Calculated properties

- hafnium monosilicide (HfSi) [#65]: PBE density 9.679 g/cm³, mean distance to the nearest neighbour 2.720 Å, lattice constant a 3.893 Å, lattice constant b 4.792 Å, lattice constant c 3.800 Å, mean distance from the Hf site to its 12 nearest neighbours 2.955 Å; vs measured: HfSi (FeB type, Pnma): density 10.27 g/cm³
- WNb2TaC4 [#160]: PET-OMAD-S (machine-learned potential) elastic constant C44 182.7 GPa
- ordered In0.5Al0.5As [#156], uniaxial [0001] strain of +3.6%: GLLB-SC mean electron mass 0.06 m_e
- HfMo2NbS8 [#187]: PBE+D3(BJ) theoretical band gap 0.00 eV